cubic SrKAs (space group F-43m, cubic) by RPA@r2SCAN => enthalpy of formation -0.88 eV atom⁻¹
orthorhombic Ru3CoMo4W2 (space group Amm2, orthorhombic) by SevenNet-l3i5 (machine-learned potential) => enthalpy of formation 0.03 eV atom⁻¹